Calculated properties

cubic SnPt2Cr (space group Fm-3m, no. 225) by HLE17 (remark: not the ground state) → average DOS within approximately ±0.2 eV of the Fermi level 0.419 states/eV per atom, avg. Fermi velocity vF 8.507 10⁵ m/s, spin polarization near EF 11.13 %, largest local magnetic moment (spin contribution) 4.063 μB
FeCo2Ni2 (space group R3m) by MEAM (force field) (remark: without LO-TO splitting) → highest phonon wavenumber at q = 0 (without LO–TO splitting) 294 1/cm
trigonal PdFe5 (space group P-3m1, no. 164) by DFT (PBEsol) → atomic volume 12 Å3/atom
orthorhombic Zr2BP (space group Cmcm, no. 63) by PET-OMat-S (machine-learned potential) → polycrystalline shear modulus in the Voigt-Reuss-Hill approximation 65.72 GPa, E_VRH 168.3 GPa, ν_VRH 0.281, polycrystalline longitudinal sound velocity 6.156 km/s, S-wave velocity of the polycrystalline material 3.400 km/s, θD from the mean sound velocity 444.2 K